Compound; Symmetry; Theory; Result; expt.
SrCrO4; P21/c; r²SCAN; "maximum phonon frequency 1017 cm-1; highest longitudinal-optic mode frequency at the Brillouin zone centre 1016 cm-1; average phonon frequency ⟨ω⟩ 385 cm-1; Debye temperature θ_D from the average phonon frequency 739 K; largest gap in the phonon spectrum 418 cm-1; vibrational energy at 0 K 71.6 meV atom⁻¹"; -
HgAsP; R3m; r2SCAN+rVV10; "maximum phonon frequency 428 cm-1; average phonon frequency ⟨ω⟩ 157 cm-1; Debye temperature θ_D from the average phonon frequency 302 K; largest gap in the phonon spectrum 142 cm-1; vibrational energy at 0 K 29.3 meV atom⁻¹; heat capacity per unit mass at constant volume and 298 K 0.226 J/g·K"; -
BaTaSbO6; P-31c; r²SCAN; "maximum phonon frequency 742 cm-1; average phonon frequency ⟨ω⟩ 355 cm-1; Debye temperature θ_D from the average phonon frequency 680 K; largest gap in the phonon spectrum 97 cm-1; vibrational energy at 0 K 65.9 meV atom⁻¹; heat capacity per unit mass at constant volume and 298 K 0.318 J/g·K"; -
nickel cobalt pyrophosphate (NiCoP2O7); C2; r2SCAN+U; "maximum phonon frequency 1230 cm-1; highest longitudinal-optic mode frequency at the Brillouin zone centre 1230 cm-1; average phonon frequency ⟨ω⟩ 486 cm-1; Debye temperature θ_D from the average phonon frequency 932 K; largest gap in the phonon spectrum 197 cm-1; vibrational energy at 0 K 90.4 meV atom⁻¹"; -
ScSeS; P-1; r²SCAN; "maximum phonon frequency 360 cm-1; highest longitudinal-optic mode frequency at the Brillouin zone centre 358 cm-1; average phonon frequency ⟨ω⟩ 189 cm-1; Debye temperature θ_D from the average phonon frequency 362 K; largest gap in the phonon spectrum 0 cm-1; vibrational energy at 0 K 35.1 meV atom⁻¹"; -
silver hexafluorosilicate (Ag2SiF6); C2/m; r²SCAN; "maximum phonon frequency 793 cm-1; highest longitudinal-optic mode frequency at the Brillouin zone centre 793 cm-1; average phonon frequency ⟨ω⟩ 305 cm-1; Debye temperature θ_D from the average phonon frequency 584 K; largest gap in the phonon spectrum 146 cm-1; vibrational energy at 0 K 56.6 meV atom⁻¹"; -
PbSe; Cm; r2SCAN+rVV10; "maximum phonon frequency 174 cm-1; highest longitudinal-optic mode frequency at the Brillouin zone centre 172 cm-1; average phonon frequency ⟨ω⟩ 90 cm-1; Debye temperature θ_D from the average phonon frequency 173 K; largest gap in the phonon spectrum 20 cm-1; vibrational energy at 0 K 16.7 meV atom⁻¹"; "PbSe (phase not stated): zone-centre LO phonon = 16.5 meV (4.2 K, tunnel diode conductance); PbSe (rock-salt, Fm-3m): Debye temperature = 141 K"
LiMgAlH6; P321; r²SCAN; "maximum phonon frequency 1720 cm-1; average phonon frequency ⟨ω⟩ 817 cm-1; Debye temperature θ_D from the average phonon frequency 1567 K; largest gap in the phonon spectrum 113 cm-1; vibrational energy at 0 K 151.9 meV atom⁻¹; heat capacity per unit mass at constant volume and 298 K 1.50 J/g·K"; -